YNi$_{2}$In(10$\bar{1}$0) surface (space group P6$_{3}$/mmc), film thickness 3.8 Å / DFT-LDA / work function φ 3.38 eV
Y$_{3}$RuAl$_{3}$Sn$_{2}$(10$\bar{1}$0) surface (space group P$\bar{6}$2m), film thickness 6.2 Å / vdW-DF2 / work function φ 3.43 eV
CrAl$_{4}$, (101)-cut slab, thickness ≈ 12 Å, indexed as {215} in the underlying tetragonal cell / HSE (remark: doubtful) / work function φ 4.12 eV
CoNiCu$_{2}$(11$\bar{2}$0) surface (space group P3m1), film thickness 6.2 Å / HSE / work function φ 4.20 eV
Ti$_{2}$Fe$_{3}$Pt$_{4}$(001) surface (space group C2/m), film thickness 23.0 Å / HISS (remark: doubtful) / work function φ 4.21 eV
Hf6InN (space group R-3), (11-20) surface, 8.4 Å film / optB88-vdW / work function φ 3.78 eV
IrCo$_{2}$Pt(100) surface (space group P4/nmm), film thickness 7.4 Å / GGA-PBEsol / work function φ 5.28 eV
TaPdNiTe3, sheet / vdW-DF-cx / work function φ 4.68 eV
Ba$_{2}$Pd$_{6}$GaAs(11$\bar{2}$0) surface (space group R$\bar{3}$m), film thickness 9.9 Å / GGA-PBEsol / work function φ 3.96 eV
LaAuSn(11$\bar{2}$0) surface (space group P6$_{3}$mc), film thickness 9.5 Å / HSE / work function φ 3.41 eV
LaYAg$_{2}$(110) surface (space group Fm$\bar{3}$m), film thickness 10.4 Å / r2SCAN+SOC / work function φ 3.01 eV
plattnerite (PbO$_{2}$), (001) surface plane, film thickness 6.8 Å / GGA-PBEsol / work function φ 6.50 eV
Ni$_{5}$Ge(100) surface (space group C2/m), film thickness 3.7 Å / r2SCAN+rVV10 / work function φ 4.13 eV
BaMg$_{2}$AuSi(100) surface (space group I4mm), film thickness 6.8 Å / rMS-RPBEl / work function φ 3.31 eV
Zr$_{3}$Ti$_{2}$Zn, (110)-cut slab, approx. thickness 9 Å, Mn instead of the outermost Ti / GGA-PBEsol / work function φ 3.54 eV
Hf3TiBi2P2 (space group P3m1), (11-20) surface, 7.5 Å film / r²SCAN / work function φ 4.16 eV
TiNb$_{4}$(110) surface (space group C2/m), film thickness 13.0 Å / GGA-PBEsol / work function φ 4.12 eV
Ca$_{2}$YGa$_{6}$(10$\bar{1}$0) surface (space group P6/mmm), film thickness 12.7 Å / r²SCAN / work function φ 4.14 eV
Ir8Pt (space group I4/mmm), (101) surface, 13.9 Å film / r²SCAN / work function φ 5.29 eV
MoVSe2Te2 (space group Pm), sheet, 2 layers / v2-sregTM (remark: doubtful) / work function φ 5.25 eV
Y$_{2}$ScGe$_{2}$(100) surface (space group P4/mbm), film thickness 3.6 Å / r2SCAN+SOC / work function φ 3.03 eV
YTe$_{2}$, (100)-cut slab, with a thickness of about 11 Å / BEEF-vdW / work function φ 5.34 eV
Mn$_{2}$CoAl(110) surface (space group P4mm), film thickness 4.0 Å / PBEsol+SOC / work function φ 4.51 eV
SrGaBi(110) surface (space group Pnma), film thickness 8.4 Å / vdW-DF3-opt1 / work function φ 3.60 eV